Computed values

- Pb3HgTe4 in P4/mmm, at 8 GPa: r2SCAN spectral reflectance at 589 nm 63.66 %, Im(ñ) at 589 nm 4.385, refractive index at 193 nm 1.233, Im(ñ) at 193 nm 1.519
- 2H-WTe2 in P63/mmc, +1.5% uniaxial strain along [11-20]: HSE06 spectral reflectance at 589 nm 40.22 %, refractive index at 589 nm 4.334, Im(ñ) at 589 nm 0.741, refractive index at 193 nm 1.542, Im(ñ) at 193 nm 2.501
- NdRh6Ge4 in P-6m2, pressurized to 8 GPa: PBEsol spectral reflectance at 589 nm 52.77 %, refractive index at 589 nm 3.448, Im(ñ) at 589 nm 3.068, refractive index at 193 nm 1.892, Im(ñ) at 193 nm 2.027
- PbLaBiZrO6 in R3: HSE06+BSE spectral reflectance at 589 nm 18.06 %, refractive index at 589 nm 2.478
- AgVO3 in C2/m, in the AgTaO3 lattice: PBEsol (remark: doubtful: two programs disagree under PBEsol) spectral reflectance at 589 nm 27.88 %, Im(ñ) at 193 nm 1.479
- GeSeTe in P21/m: r²SCAN+rVV10 spectral reflectance at 589 nm 51.82 %, refractive index at 589 nm 3.111, Im(ñ) at 589 nm 2.988, refractive index at 193 nm 1.189, Im(ñ) at 193 nm 2.151
- TiNi3 in Pmmn: EV93 spectral reflectance at 589 nm 59.21 %, refractive index at 589 nm 4.319, Im(ñ) at 589 nm 3.750, refractive index at 193 nm 0.932, Im(ñ) at 193 nm 1.844
- SrCaFeGeO6 in F-43m, on the lattice of SrCaFeSnO6: r2SCAN spectral reflectance at 589 nm 29.42 %, refractive index at 589 nm 2.424, Im(ñ) at 589 nm 1.419, refractive index at 193 nm 1.716, Im(ñ) at 193 nm 0.536